Simulation summary

According to BLYP+D3, a neutral missing phosphorus atom (VP) (next to 2 Al and 2 In) in In<sub>3</sub>Al<sub>2</sub>NP<sub>4</sub> (Cm) (30-atom host supercell) has a calculated largest energy gap near the Fermi level of 0.267 eV and a calculated energy gap between occupied and unoccupied states of 0.000 eV.

According to r2SCAN+rVV10, Pb7S2Se3Te2 (P-1) has a calculated largest energy gap near the Fermi level of 0.672 eV and a calculated energy gap between occupied and unoccupied states of 0.672 eV.

At the DD-RSH-CAM level, a substitutional hydrogen impurity at the oxygen site (HO) (site 2 of 4) in Ba<sub>4</sub>Ti<sub>3</sub>O<sub>10</sub> (Fmm2) (1 out of 20) (remark: doubtful) shows a calculated largest energy gap near the Fermi level of 3.237 eV, a total magnetic moment per cell of 0.500 μB and a maximum local spin moment of 0.108 μB.

According to N12-SX, ordered SnSe<sub>1.5</sub>Te<sub>0.5</sub> (Pm) has a calculated largest energy gap near the Fermi level of 0.406 eV and a calculated energy gap between occupied and unoccupied states of 0.406 eV.